Crystal	Symmetry	Functional	Remark	Result	measured
Ag5F8Lu	I-4, tetragonal	HSE06	-	computed minimum direct energy gap 2.63 eV; computed E_g (with SOC) 2.45 eV	-
Br6In2NaY	R3, rhombohedral	HSE06	-	computed minimum direct energy gap 4.03 eV; computed E_g (with SOC) 4.00 eV	-
Na2Al2TeS3	C2	HSE06	-	computed minimum direct energy gap 4.15 eV; computed E_g (with SOC) 4.01 eV; computed minimum direct band gap with spin-orbit coupling 4.08 eV	-
Li3CaVN3	R-3	HSE06	-	computed minimum direct energy gap 3.66 eV; computed E_g (with SOC) 3.64 eV	-
Li3NpSe4	P2/c, monoclinic	HSE06	-	computed minimum direct energy gap 0.92 eV	-
Ca2AgAuSb2	Pm	HSE06	-	computed minimum direct energy gap 0.10 eV; computed E_g (with SOC) 0.00 eV	-
F32OPb8Y6	R-3, rhombohedral	HSE06	-	computed minimum direct energy gap 5.62 eV; computed E_g (with SOC) 5.03 eV; computed minimum direct band gap with spin-orbit coupling 5.06 eV	-
cubic antiperovskite BrK3O	-	HSE06	-	computed minimum direct energy gap 2.20 eV; computed E_g (with SOC) 2.19 eV	-
SrPmAl3O7	Cmm2	HSE06	4f levels left out	computed minimum direct energy gap 6.21 eV	-
quadruple perovskite Cu3O12Ru4Sr	-	HSE06	-	computed minimum direct energy gap 0.86 eV	-
AlO4P tridymite	P63mc, hexagonal	HSE06	-	computed minimum direct energy gap 7.13 eV; computed E_g (with SOC) 7.12 eV	AlO4P (phase not stated): optical gap = 8.1 eV
F6HoKRb2	P21/c, monoclinic	HSE06	4f levels left out	computed minimum direct energy gap 8.67 eV	-